Computed values

formula & symmetry & system & functional & remark & result \\
\hline
rutile SnO2 & P42/mnm & vacancy of Sn next to interstitial H, charge -2, spin 1/2, about C1 symmetry, nucleus: O with 2 Sn at 2.07 to 2.10 Å, with the most spin & PBEsol on HSE06 geometries & - & isotropic ¹⁷O HFCC -20.9 MHz; anisotropic ¹⁷O hyperfine coupling constant b (A∥ = a + 2b) -92.2 MHz; ¹⁷O quadrupolar coupling constant CQ -7.91 MHz; integrated spin magnetization in the atom's Voronoi volume 0.642 electrons \\
borophosphosilicate glass with three B and two P to 14 Si (modelled as Si28B6P4O75) & - & one CO2 molecule, at one cell's bottleneck, in a ring of 5 Si, 1 B, 1 P and 7 O atoms, centred 2.19 Å from the nearest atom of the undisturbed glass, closest contact O to B 2.41 Å & PBE0-D3(BJ) on r²SCAN+rVV10 geometries & not checked against measurements; the glass is a bond-switching model & permeation barrier (highest point on the lowest-barrier path through the glass, relative to the free gas) 0.64 eV; percolation barrier for diffusion through the glass, measured from the deepest site 1.03 eV \\